Simulation summary

A dilute Mn solute in CoNi3Si4 [Pm] was studied in DFT-PBEsol, where its solution energy of Mn on the Co site equals -0.35 eV, its enthalpy of solution of Mn substituting for Co at the solubility limit equals 0.38 eV and its misfit volume of substitutional manganese on the cobalt sublattice equals 1.3 Å3.